Simulation summary

Calculations on cubic Al3InAs4 (P-43m, No. 215) with PBEsol yield a static εr of 12.8.
Calculations on Li2SrSnTe2Se2 (Fmm2) with HSE06 yield a calculated band gap of 1.74 eV.
With PBEsol, we obtain for tetragonal Sc2ZnGeN4 (I-4, No. 82) (+2.4% biaxial strain in the (110) plane, other dimensions held) an elastic strain energy of 15.44 meV per atom and a mean in-plane stress σ∥ (positive = tensile) of 7.744 GPa.
Calculations on trigonal NbTi3Sb2P2 (P3m1, No. 156) (+3% uniaxial strain along [0001]) with PBEsol (remark: without LO-TO splitting) yield a maximum zone-center phonon frequency (no LO-TO splitting) of 427 1/cm.
Calculations on tetragonal Mg2OS (I-42d, No. 122) with LDA yield an average volume per atom of 15.8 Å^3/atom.
With HSE06+BSE, we obtain for CsTaN2 (Fd-3m) (on the lattice of CsVN2) a real part of the complex refractive index at 589 nm with excitonic effects of 2.626.
With HSE06, we obtain for cubic Co3NiFe4 (Im-3m, No. 229) a calculated band gap of 0.00 eV.
With HSE06, we obtain for CaAuLiGe2 (I-4m2) an average volume per atom of 19.4 Å^3/atom.